Simulation summary

| crystal | space group | system | functional | remark | result |
|---|---|---|---|---|---|
| zircon lutetium orthovanadate | - | ytterbium atom occupying a lutetium lattice site (Yb_Lu), 1 in 6 | DFT (PBEsol) | doubtful: the cell isn't fully relaxed | total spin moment m_s of the cell 1 μB; largest local magnetic moment (spin contribution) 0.843 μB |
| MgZn3SSe3 | Cm | (010) surface, 4.0 Å film | r²SCAN+D4 | - | theoretical band gap 3.43 eV |
| Zr₃RhPd₂Al₃ (101̄0) | P6̄2m | 18.5 Å film | r²SCAN+rVV10 | - | average DOS within approximately ±0.2 eV of the Fermi level 0.655 states/eV per atom |
| Ag₂GaAl₄ (112̄0) | R3̄m | 6.0 Å film | HSE06 hybrid DFT | doubtful: it includes the strain energy of another functional's geometry | surface energy σ 0.81 J m⁻² |